Simulation summary

tetragonal HfZr₂SiO₈ in I-4, no. 82, v_O× (4-fold site), 24-atom cell, chemical potentials of the pure elements / DFT (PBE) / E_form: 5.65 eV